SOGGA run on TiMnCo4Sn2 (space group P4/mmm), 1 + 1 superlattice finished: density of states within about 0.4 eV of the Fermi energy = 0.518 states/eV per atom, spin polarisation near the Fermi level = 25.37 %, largest on-site spin moment = 3.264 μB
LDA run on MoPt2 (space group Immm) finished: density of states within about 0.4 eV of the Fermi energy = 0.597 states/eV per atom
HISS run on Ni4Ti (space group R-3m) finished: density of states within about 0.4 eV of the Fermi energy = 0.471 states/eV per atom, spin polarisation near the Fermi level = -19.13 %, largest on-site spin moment = 1.094 μB
PBEsol run on Ni2AlSiGe2 (space group P1) finished: density of states within about 0.4 eV of the Fermi energy = 0.249 states/eV per atom
HSE06 run on GeSiY (space group P6/mmm), superlattice with a 1 + 1 repeat finished: density of states within about 0.4 eV of the Fermi energy = 0.407 states/eV per atom
PBEsol run on CoIrMo2 (space group P4/mmm) finished: density of states within about 0.4 eV of the Fermi energy = 0.709 states/eV per atom
HSE06 run on CdNY3 (space group P4/mmm) finished: density of states within about 0.4 eV of the Fermi energy = 0.710 states/eV per atom
MGGAC run on δ1-MoN finished: density of states within about 0.4 eV of the Fermi energy = 0.573 states/eV per atom
HSE06 run on CoMn3 (space group Pmmn) finished: density of states within about 0.4 eV of the Fermi energy = 0.723 states/eV per atom
r2SCAN run on A15 Mo3Sn finished: density of states within about 0.4 eV of the Fermi energy = 0.548 states/eV per atom
LDA (VWN) run on Eu2Ir3Pt (space group R-3m) finished: density of states within about 0.4 eV of the Fermi energy = 2.447 states/eV per atom, spin polarisation near the Fermi level = 76.31 %, largest on-site spin moment = 6.554 μB
r2SCAN run on HfZrNi4Si4 (space group Cmmm), 1 + 1 superlattice finished: density of states within about 0.4 eV of the Fermi energy = 0.549 states/eV per atom